{"compound": "rhombohedral Nb3Ta4C7", "space_group": "#160", "system": "-2% (0001) biaxial strain", "method": "PET-OMat-S (machine-learned potential)", "cell volume per atom [Å³ per atom]": 11}
{"compound": "monoclinic SnCdMg2O4", "space_group": "#6", "method": "LDA", "electron effective mass [m_0]": 0.64}
{"compound": "rhombohedral WTa", "space_group": "#166", "method": "optB88-vdW", "density of electronic states g(E) within roughly 0.2 eV on either side of the Fermi level [states/eV per atom]": 1.139, "average electron speed at the Fermi level [10⁵ m/s]": 4.943}
{"compound": "tetragonal AlAgPtRu2", "space_group": "#107", "system": "uniaxial strain ε = +1.5% along [110]", "method": "PBEsol", "cell volume per atom [Å³ per atom]": 14}
{"compound": "tetragonal Sn2ZrBa3O9", "space_group": "#123", "system": "-1.2% (001) biaxial strain", "method": "PBE", "remark": "without LO-TO splitting", "highest Γ-point phonon frequency [cm-1]": 665}
{"compound": "antifluorite SnMg2", "system": "under an applied pressure of 2 GPa", "method": "PBE", "lowest optical phonon frequency at Γ (imaginary shown as negative) [cm-1]": 198.3}
{"compound": "B11 TiAg", "space_group": "P4/nmm", "system": "+1.5% biaxial strain in the (001) plane, other dimensions held", "method": "PBE", "density of electronic states g(E) within roughly 0.2 eV on either side of the Fermi level [states/eV per atom]": 0.473, "strain energy per atom [meV/atom]": 4.769, "mean in-plane stress (negative in compression) [GPa]": 3.216}
{"compound": "tetragonal ZrPbBa2O6", "space_group": "#123", "method": "PBEsol", "electron effective mass [m_0]": 0.30}